Crystal & Symmetry & Functional & Result \\
\hline
GeS$_{4}$ & I4$_{1}$/amd & r²SCAN+rVV10 & net magnetic moment μ 0.00 μB per atom \\
UCo$_{2}$O$_{6}$ & P$\bar{3}$1m & r²SCAN, from the elastic constants & longitudinal elastic wave velocity of the polycrystalline aggregate 6.73 km s⁻¹; polycrystalline shear wave velocity v$_{s}$ 3.38 km s⁻¹; Θ$_{D}$ (elastic) 515 K \\
Hg2SeO2F2 & P2/c & hybrid DFT (HSE06) & calculated bandgap energy 4.43 eV \\
trihafnium tetranitride & R$\bar{3}$m & r²SCAN+rVV10 & E$_{compound}$ − E$_{competing}$ phases 77 meV/atom \\
Cs2ZnOs(CN)6 & Fm-3m & r²SCAN+rVV10 & net magnetic moment μ 0.00 μB per atom \\
CaCdI4 & P2/m & r²SCAN+rVV10 & net magnetic moment μ 0.00 μB per atom \\
AuYSi & P6$_{3}$/mmc & DFT-PBE & net magnetic moment μ 0.00 μB per atom \\
LaCsF$_{4}$ & P4/mmm & DFT (r2SCAN) & calculated density 4.84 g/cm3 \\